MS0 gives HfTiZnN in #10 (superlattice with 1/1 periodicity) a theoretical energy gap of 0.00 eV. rSCAN gives Li3AgH4S4 in P2 a harmonic mean of the directional hole effective masses of 1.080 m₀. DFT-r2SCAN predicts that Mo4Fe in #87 has a total magnetic moment per atom of 0.52 μB/atom. PET-OMAD-S (machine-learned potential) gives Ca4Pt4ZnCd in Pmmn (2 + 2 superlattice) a compression modulus of 83 GPa. DFT-r2SCAN gives Y4PdAuPb2 in #6 (superlattice with 1/1 periodicity) a V/N of 26.2 Å^3/atom. PET-OMat-S (machine-learned potential) gives Zn2Sn2PBi2Sb in P1 a ΔHf of 0.00 eV atom⁻¹. DFT-PBEsol gives W2RhCo in #123 a V/N of 13.6 Å^3/atom. rev-vdW-DF2 predicts that CaPbTl2Se2Br2 in #160 (superlattice with 2/2 periodicity) has a theoretical energy gap of 0.76 eV. rMS-RPBEl predicts that NbVC2 in #59 (superlattice with 4/4 periodicity) has an electronic density of states near the Fermi level (within about 0.4 eV) of 0.497 states/eV per atom. PBEsol+DMFT gives ScTiRuCo in #99 a long-time d-shell moment in the paramagnet (maximum over sites) of 0.244 Bohr magnetons, a largest unscreened (instantaneous) d-shell local moment of 1.575 Bohr magnetons and a mass enhancement factor of 1.390. DFT-r2SCAN predicts that FeNiZn4Cd2 in #123 has a total magnetic moment per atom of 0.31 μB/atom. DFT-r2SCAN gives NaCuMnTeSe in P3m1 (2 + 2 superlattice) a V/N of 23.2 Å^3/atom. DFT-r2SCAN gives Co2NiPdSi4 in #1 (superlattice with 1/1 periodicity) a V/N of 11.5 Å^3/atom. MACE-MPA-0 (machine-learned potential) predicts that MgY3C in Pm-3m has a ΔHf of -0.24 eV atom⁻¹. r2SCAN+rVV10 gives CuNiO2 in #115 (superlattice with 2/2 periodicity) a theoretical energy gap of 0.00 eV. In the lab, CuNiO2 (phase not stated) shows a band gap of 2.4 eV (sol-gel film on p-Si). DFT-PBEsol predicts that NbMo2Co3 in #187 has an electronic density of states near the Fermi level (within about 0.4 eV) of 1.150 states/eV per atom, a spin polarisation near the Fermi level of -10.92 % and a maximum local spin moment of 0.589 Bohr magnetons.